Computed values

## amorphous In-Ga-Zn oxide (In:Ga:Zn = 1:1:2), Zn atom (with a share of the trapped electrons; neighbours O at 1.95, 2.02 and 2.10 Å; nearest metal In at 2.69 Å; 1.61 Å from the defect) at an O vacancy (charge 0; the missing O was bonded to 2 In and 2 Zn; nearest metals Zn at 1.6 Å, In at 1.9 Å, In at 2.4 Å, Zn at 2.6 Å and Ga at 3.3 Å)
r²SCAN ΔSCF results
remark: not checked against measurements; a learned potential made the glass
ΔBE(Zn 2p) relative to the Zn mean in the defect-free film: 0.08 eV

## heavily O-doped InN (P6₃mc) at a doping level of 8.9×10²⁰ cm⁻³ (2.78% of N replaced), non-SOC calculation, ordered array of neutral impurities, host at its undoped r2SCAN lattice constants
r2SCAN results
remark: not checked against measurements
doped-to-undoped band velocity ratio at the Fermi surface, corrected for supercell band folding: 0.99
fraction of spectral weight remaining in the unfolded band at the Fermi surface (FS): 97 %
proportion of the band's wavefunction weight on O sites at E = E$_F$: 1.6 %
wavefunction weight of the undoped band on the replaced atom at k$_F$: 1.7 %

## β-ZrF$_4$(100) + 1 ZrF$_4$ unit, reaction Zr* + F* + SiH4(g) → ZrH* + SiH3F(g) at the added Zr atom (originally bonded to 6 F), surface unit cell of 1.54 nm²
ωB97M-V//r²SCAN+rVV10 results
remark: not checked against measurements
ligand uptake energy (negative = exothermic): 1.16 eV

## orthorhombic CaCuSn [Imm2], r2SCAN cell and atomic positions, with b > c > a
LAK results
ρλ along the a axis at constant λ: 16.2 ×10⁻¹⁶ Ω m²
ρλ along the b axis at constant λ: 41.8 ×10⁻¹⁶ Ω m²
ρ₀λ product along c (constant mean free path approximation): 38.3 ×10⁻¹⁶ Ω m²
ρλ product (constant mean free path, from the direction-averaged conductivity): 26.8 ×10⁻¹⁶ Ω m²

## (101)-oriented alpha-cristobalite SiO$_2$ with 4.9 Q3 Si-OH surface sites per nm², band of the O-H stretch of OH bonded to B and Hf (mixed with the O-H stretch of weakly hydrogen-bonded OH bonded to Si; one mode per cell) at the reacting site after the step B-O-H* + HfCl4 → B-O-HfCl3* + HCl (earlier: BCl3 binds at O-H and loses Cl as HCl, then H2O replaces the grafted group's Cl with OH, releasing HCl (twice)), 1.6 nm² supercell
rev-vdW-DF2 results
remark: not checked against measurements; the product may have lower forms
I$_{IR}$ per cell (E ⊥ surface): 11 km/mol

## wurtzite AlN, B–H complex (B$_{\mathrm{Al}}$–H$_{\mathrm{i}}$), M$_{tot}$ = 0 μ_B at q = +1, M$_{tot}$ = 1 μ_B at q = 0
HSE06 + one-dimensional multiphonon theory results
remark: one charge is never the lowest (negative U); other routes probably dominate; such values missed their lab check badly, and real capture can be far faster
direct multiphonon electron capture cross-section at 300 K, charge state +1: 3.5e-15 cm²
direct multiphonon electron capture cross-section at 150 K, charge state +1: 6.7e-15 cm²
direct multiphonon electron capture cross-section at 450 K, charge state +1: 2.7e-15 cm²
electron capture coefficient C$_n$ at 300 K by direct multiphonon capture, initial charge state +1: 7.5e-08 cm³/s
E$_a$ of the electron capture cross section around 300 K, defect initially in charge state +1: -0.02 eV

## [Ti(H$_2$PO$_4$)$_2$(OH)$_3$(H$_2$O)]⁻ dissolved in water, octahedral, singlet, ligand bound by 2 phosphoryl O, protonated at phosphoryl O ×4; ligand, in any protonation state: phosphate
B3LYP-D4/C-PCM with 12 explicit outer waters results
average bond distance between Ti and the phosphoryl O of the ligand: 2.058 angstrom
mean titanium–oxygen distance for coordinated OH⁻: 1.870 angstrom
d$_{avg}$(Ti–OH₂): 2.137 angstrom
number of solute–H···OH₂ hydrogen bonds to the outer waters: 6
number of hydrogen bonds accepted from outer-sphere water molecules: 9

## hexagonal Ta$_5$N$_6$ [P6$_3$/mcm], Re replacing Ta (ReTa), most favorable crystallographically distinct site
r2SCAN results
remark: not checked against measurements; the ideal crystal is unstable in this method
dissolution energy of Re with elemental bulk Re and Ta as reference states: 2.57 eV

## cubic PtAl$_2$ [Fm$\bar{3}$m], Ar bound to the Al vacancy, Ar neighbors: 4 Pt + 6 Al, incl. vacancy formation energy, μ(Ar) from Ar(g), μ(Al) from elemental Al
RPBE on rescaled r²SCAN geometries results
remark: not checked against measurements
solution energy without ZPE correction: 5.90 eV
solution energy including r2SCAN zero-point energy: 5.93 eV

## exit-channel complex of the gas-phase WOF$_4$ + Ga(CH$_3$)$_3$ → WO(CH$_3$)F$_3$ + Ga(CH$_3$)$_2$F ligand exchange, calculated as a singlet
ωB97X-V results
Ga–F separation for the bond created by the reaction: 1.94 angstrom
MBO(Ga–F) for the bond formed during the reaction: 0.49

## iodine-doped SnO$_2$ (space group P42/mnm) with 3.12% of the oxygen substituted (1.7×10²¹ dopant atoms/cm³), periodic array of neutral dopants, undoped r2SCAN lattice, site symmetry m, no SOC
r2SCAN results
remark: the same calculation in HSE06 missed its lab check; the host is distorted throughout the cell; another form is close in energy, and other methods may prefer it
calculated host band gap change from the same number of free electrons alone (jellium countercharge, no dopant atoms): -0.012 eV
absorption-edge blueshift for the pristine host with as many added electrons and a uniform compensating background: 1.813 eV
optical effective mass of the undoped host with the same number of electrons added in a jellium background: 0.453 mₑ
bare plasma frequency ω$_p$ of the dopant-free host with equally many electrons in jellium: 2.29 eV

## interstitial H near the Al$_2$O$_3$–GaAs(001) interface (As-terminated GaAs), 2.4 Å into the GaAs from interface 2, the lower As-terminated (001) face of GaAs against Al2O3, bonded to 1 As at charge +1, bonded to 1 Ga at charge -1, Fermi level at the VBM of GaAs, against H2 molecules
HISS results
remark: one site in one model; not checked against measurements
formation energy of the 0 charge state: 2.03 eV

## orthorhombic Si$_2$N$_2$O [Cmc2$_1$], C–C complex (CN–CN), charge 0, spin 1, about C1 symmetry, nucleus: C with 3 Si at 1.80 to 1.81 Å, part of the defect, 2.88 Å from the atom with the most spin
HSE06 results
¹³C hyperfine tensor eigenvalue with the smallest absolute value: -2.26 MHz
intermediate-magnitude principal value of the ¹³C hyperfine tensor: -2.64 MHz
¹³C hyperfine principal value A$_{zz}$ (largest in magnitude): 98.3 MHz
core polarisation term of the ¹³C isotropic HFCC: -37.8 MHz

## 3C-GaP, vacancy–H complex (V$_{\mathrm{P}}$–H$_{\mathrm{i}}$), charge +2, atom: P with 4 Ga at 2.30 to 2.41 Å, 3.9 Å from the defect
PBEsol ΔSCF on r²SCAN geometries results
remark: such values missed their lab check, which had only other elements; one k-point can split like atoms by about 0.3 eV
P 2p core-level shift (CLS) referenced to the ideal bulk crystal: 0.69 eV

## unpassivated, adsorbate-free Si(001) surface, 2×1, reaction PH2C(CH3)3(g) → PHC(CH3)3* + H* (dissociative adsorption) at facing atoms of two dimer rows (bare Si and bare Si), surface cell area 2.36 nm²
transition-state theory on rev-vdW-DF2//r²SCAN+rVV10 results
remark: r2SCAN+rVV10 missed its lab check on barriers; a state with two lone dangling bonds may have a lower, spin-polarized form
log10 k (s⁻¹) for barrier crossing from the adsorbed state, 400 °C: 10.3
log10 k (s⁻¹) for barrier crossing from the adsorbed state, 600 °C: 10.9
log10 k (s⁻¹) for barrier crossing from the adsorbed state, 800 °C: 11.3
log10 k (s⁻¹) for barrier crossing from the adsorbed state, 1000 °C: 11.6

## β-Si$_3$N$_4$(0001) covered with NH$_2$ (6.0 nm⁻²) and NH (6.0 nm⁻²), band of the Si-N stretch of NH2 bonded to Si (one mode per cell) at the reacting site after the step N-H* + N-HfCl3* → (N)2HfCl2* + HCl (earlier: HfCl4 binds at N-H and loses Cl as HCl), 1.5 nm² supercell
PBEsol results
remark: not checked against measurements; another conformer than in r2SCAN+rVV10; the product may have lower forms
I$_{IR}$ per cell (E ⊥ surface): 54 km/mol

## hydroxylated wurtzite ZnO(10$\bar{1}$0) surface with 3.0 terminal OH, 3.0 bridging OH and 3.0 adsorbed H$_2$O per nm², band of the Zn-O stretch of OH bonded to Zn (4 modes per cell), 1.3 nm² supercell
rev-vdW-DF2 results
remark: such values missed their lab check in r2SCAN+rVV10
ω$_{harm}$ (intensity-weighted mean): 463 1/cm

## Hf [P63/mmc], Li migration by the vacancy mechanism, on Hf's site, paired with a vacancy of Hf
optB86b-vdW on r²SCAN geometries results
remark: the same calculation in r2SCAN missed its lab check on differences between solutes
activation energy for diffusion including vacancy formation, thermal equilibrium vacancies: 3.15 eV
activation energy of diffusion at a fixed vacancy concentration: 0.83 eV

## cubic RuAl [Pm$\bar{3}$m], Bi impurity, chemical potentials bounded by the elemental phases or spontaneous vacancy formation, competing compounds not considered
PBEsol on r²SCAN geometries results
remark: the same calculation in r2SCAN missed its lab check; may not be converged with the cell's size; this route is in doubt
equilibrium activation energy Q for diffusion via Ru vacancies in the Ru-rich limit, measured from its lowest-energy site: 5.14 eV
activation energy for Ru-vacancy-mediated diffusion at equilibrium under Al-rich conditions, referenced to the most stable site: 2.77 eV

## diffusion of the pair of substitutional Al and a vacancy on Ta sites along the (0001) twin boundary in WC-type TaN
r2SCAN results
remark: not checked against measurements; not relaxed in its magnetic state
segregation energy relative to the same defect in bulk TaN (negative = favourable): -1.31 eV

## gas-phase protolysis ScCp2Cl + HI → ScCpClI + CpH
ωB97X-D3(BJ) results
R_Sc–C (reacting bond in reactant 1): 2.44 angstrom
MBO of the reacting Sc–C bond in reactant 1: 1.82
q(Sc) (Hirshfeld, reactant 1): 0.44 e
length of the reacting H–I bond in the second reactant: 1.61 angstrom
Mayer bond order in reactant 2 of the H–I bond involved in the reaction: 0.99

## rutile GeO$_2$ (P42/mnm) doped with Sb on 6.25% of the Ge sites (2.2×10²¹ cm⁻³), regularly spaced neutral dopants, constrained to the pristine r2SCAN cell
r2SCAN results
remark: not checked against measurements
direction-averaged linear strain of the lattice at zero stress: 1.024 %
c-axis lattice strain upon cell relaxation: 1.229 %
fractional change in lattice spacing normal to c if the supercell were relaxed: 0.922 %
doping-induced linear strain coefficient β (ε = βN): 4.58 Å^3
calculated ΔE$_g$ from dopant-induced strain only: -0.436 eV

## MoSi2 [I4/mmm], cleavage through a sheet of Fe on Mo sites in the (001) plane, C11b structure, 2.44 Fe per nm² or 1 per 4 primitive cells of the plane, neutral cell, cut between atomic planes 1.33 Å apart, with Si outermost on both sides, with Fe in the crystal before cleaving
r2SCAN results
Bader charge on Fe: 0.03 e
closest Fe-Si contact: 2.566 angstrom
Fe site moment, m(Fe): 1.80 μB
expansion perpendicular to the sheet: -0.06 angstrom

## Pd-substituted Al$_3$Ta(110) (Al-terminated, one Al → Pd, site depth 5.3 Å)
rev-vdW-DF2 results
Pd height above the topmost atoms of the clean surface: -5.37 angstrom
Pd off-centering distance: 0.03 angstrom
closest palladium–aluminum contact distance: 2.64 angstrom
closest palladium–tantalum contact distance: 2.92 angstrom
Bader charge on Pd: -1.86 e
largest shift in a host atom's position: 0.12 angstrom